First-principles data

## villiaumite (NaF), geometry: r2SCAN
LC-ωPBE results
calculated energy gap: 14.43 eV
measured: band gap = 11.6 eV (NaCl structure)